{"formula": "rhombohedral Hf3Si3N8", "sg": "R-3m, No. 166", "xc": "PET-OMAD-S (machine-learned potential)", "remark": "without LO-TO splitting", "top zone-centre optical mode [cm-1]": 878}
{"formula": "Al5InN6", "sg": "P31m", "case": "+3% biaxial strain in the (0001) plane, other dimensions held", "xc": "PET-OMAD-S (machine-learned potential)", "remark": "without LO-TO splitting", "top zone-centre optical mode [cm-1]": 690}
{"formula": "tetragonal BaCaNb2O6", "sg": "P4/mmm, No. 123", "xc": "PBE", "remark": "without LO-TO splitting", "top zone-centre optical mode [cm-1]": 656}
{"formula": "trigonal CaCd2P2", "sg": "P-3m1, No. 164", "xc": "PBEsol", "remark": "without LO-TO splitting", "top zone-centre optical mode [cm-1]": 254}